Computed values

Q: What does DFT (r2SCAN) give for TaNiPd2 [Pmmn]?
A: The avg. Im ε_inter for λ from 800 to 2500 nm is 26.

Q: What does hybrid DFT (HSE06) give for C20H36Cl2CuN12O8 [#2]?
A: The largest sphere-integrated Cu moment magnitude is 0.69 Bohr magnetons.

Q: What does DFT (r2SCAN) give for HfTaC [#156]?
A: The resistivity × MFP, worst axis is 11.0 ×10⁻¹⁶ Ω m² and the transport spin polarization is -7 %.

Q: What does r²SCAN+U give for Ca2CrF8 [#2]?
A: The elastic tensor component C44 is 53.9 GPa, the elastic tensor component C55 is 29.8 GPa, the elastic tensor component C66 is 36.8 GPa, the elastic tensor component C14 is 16.9 GPa, the elastic tensor component C15 is 3.7 GPa and the elastic tensor component C16 is 8.1 GPa.

Q: What does DFT (r2SCAN) give for TiNbGe [I4/mmm]?
A: The colour parameter L* is 78, the CIELAB a* is 0.00, the CIELAB b* is 9 and the colour coordinate C* (CIELAB) is 9.

Q: What does DFT (r2SCAN) give for Na3PaF7 [Cm]?
A: The ⟨V_Bader⟩(Na) is 8.7 Å³, the ⟨V_Bader⟩(Pa) is 17.7 Å³ and the ⟨V_Bader⟩(F) is 16.8 Å³.

Task: estimate the r²SCAN+rVV10 result for KPb2NpCl8 [#10].
Answer: magnetisation μ_0M 0.12 T

Task: estimate the r²SCAN+rVV10 result for C14H7N4O12Rb [#2].
Answer: C–H nearest-neighbor distance 1.08 Å, O–H nearest-neighbor distance 1.09 Å, C–O nearest-neighbor distance 1.22 Å, O–N nearest-neighbor distance 1.22 Å, shortest C–C bond length 1.38 Å and Rb–O nearest-neighbor distance 2.75 Å